First-principles data

With the study of adsorption in HSE06 (starting from r²SCAN+rVV10's structures), we obtain for the (110) face of CdMg2TeSe2 [Cmc2_1, no. 36] an E_ads of CO (HSE06) of -0.37 eV.

Calculations on the (10-14) face of Sc2SiTe [R-3m, no. 166] with the study of adsorption in HSE06 (starting from r²SCAN's structures) yield an E_ads of CO (HSE06) of -0.69 eV.

With the study of adsorption in HSE06 (starting from r²SCAN+rVV10's structures), we obtain for the (010) face of Mg4Te3S [Pmm2, no. 25] an E_ads of CO (HSE06) of -0.35 eV.

Calculations on the (001) face of orthorhombic perovskite calcium titanate with the study of adsorption in HSE06 (starting from r²SCAN's structures) yield an E_ads of CO (HSE06) of -0.20 eV.

With the study of adsorption in HSE06 (starting from r²SCAN's structures), we obtain for the (001) surface of SmMoO4Cl [C2/m] an E_ads of CO (HSE06) of -0.34 eV.

Calculations on the (010) face of InYTe3 [Ama2, no. 40] with the study of adsorption in HSE06 (starting from r²SCAN+rVV10's structures) yield an E_ads of CO (HSE06) of 0.01 eV.

Calculations on the (100) face of FeSi-type GaPt with the study of adsorption in HSE06 (starting from r²SCAN's structures) yield an E_ads of CO (HSE06) of -1.325 eV.

Calculations on the (100) surface of Cu2BeGeTe4 [I-4] with the study of adsorption in HSE06 (starting from r²SCAN's structures) yield an E_ads of CO (HSE06) of -0.87 eV.

With the study of adsorption in HSE06 (starting from r²SCAN+rVV10's structures), we obtain for the (110) surface of MgAl2SiN4 [Pmn21] (slab: large) an E_ads of CO (HSE06) of -1.27 eV.

Calculations on the (110) face of chalcopyrite silver gallium telluride with the study of adsorption in HSE06 (starting from r²SCAN's structures) yield an E_ads of CO (HSE06) of -0.12 eV.

Calculations on the (001) face of Ge8Se7S [P-1, no. 2] with the study of adsorption in HSE06 (starting from r²SCAN+rVV10's structures) yield an E_ads of CO (HSE06) of -0.01 eV.

With the study of adsorption in HSE06 (starting from r²SCAN's structures), we obtain for the (001) face of Pt7TiCa2P3 [I-4m2, no. 119] an E_ads of CO (HSE06) of -1.27 eV.

With the study of adsorption in HSE06 (starting from r²SCAN+rVV10's structures), we obtain for the (101) face of SnHgAg2Te4 [I-4, no. 82] (slab: large) an E_ads of CO (HSE06) of -0.14 eV.

Calculations on the (111) surface of C6H18B10O2 [P-1] with the study of adsorption in HSE06 (starting from r²SCAN+rVV10's structures) yield an E_ads of CO (HSE06) of -0.02 eV.

Calculations on the (011) face of PtZr3C [Cmcm, no. 63] with the study of adsorption in HSE06 (starting from r²SCAN's structures) yield an E_ads of CO (HSE06) of -2.87 eV.

Calculations on the (10-12) face of ScY2N3 [P-3m1, no. 164] with the study of adsorption in HSE06 (starting from r²SCAN+rVV10's structures) yield an E_ads of CO (HSE06) of -1.45 eV.

Calculations on the (110) surface of GeS2 [I-42d] with the study of adsorption in HSE06 (starting from r²SCAN's structures) yield an E_ads of CO (HSE06) of -0.13 eV.

Calculations on the (112) surface of MgZnS2 [P-4m2] with the study of adsorption in HSE06 (starting from r²SCAN+rVV10's structures) yield an E_ads of CO (HSE06) of -0.41 eV.

Calculations on the (11-2) face of Bi4Sb2S9 [C2/c, no. 15] with the study of adsorption in HSE06 (starting from r²SCAN+rVV10's structures) yield an E_ads of CO (HSE06) of -0.05 eV.

Calculations on the (100) face of Zn4CuRh3 [I4/mmm, no. 139] with the study of adsorption in HSE06 (starting from r²SCAN's structures) yield an E_ads of CO (HSE06) of -2.036 eV.

With the study of adsorption in HSE06 (starting from r²SCAN's structures), we obtain for the (130) face of ZrHf4N6 [Cmcm, no. 63] an E_ads of CO (HSE06) of -1.532 eV.

With the study of adsorption in HSE06 (starting from r²SCAN+rVV10's structures), we obtain for the (20-1) face of Al2Te5 [C2/m, no. 12] an E_ads of CO (HSE06) of 0.01 eV.

Calculations on the (0001) face of Mo2SeS3 [P6_3/mmc, no. 194] (slab: large) with the study of adsorption in HSE06 (starting from r²SCAN+rVV10's structures) yield an E_ads of CO (HSE06) of 0.02 eV.

With the study of adsorption in HSE06 (starting from r²SCAN+rVV10's structures), we obtain for the (0001) face of TbLiS2 [R-3m, no. 166] an E_ads of CO (HSE06) of -0.23 eV.